When Ga2SnTe (I-42d, No. 122) is calculated with DFT-PBEsol, the compression modulus is 43 GPa.
When InGaAl2Sb3As (Cm) is calculated with PET-OMat-S (machine-learned potential), the compression modulus is 48 GPa.
When ScInSe2 (P63/mmc, No. 194) is calculated with DFT-PBEsol, the compression modulus is 47 GPa.
We ran DFT-PBEsol on Ti2TaAl5 (Pmmm, No. 47) and found that its compression modulus is 126 GPa.
When In2GaAlSb4 (Amm2, No. 38) is calculated with PET-OMat-S (machine-learned potential), the compression modulus is 41 GPa.
When InAlPSb (P-4m2, No. 115) is calculated with DFT-r2SCAN, the compression modulus is 62 GPa.
When MgAg2Cu (I4/mmm, No. 139) is calculated with EAM (force field), the compression modulus is 99 GPa.
We ran PET-OMAD-S (machine-learned potential) on Ta2Nb3V (R-3m, No. 166) and found that its compression modulus is 170 GPa.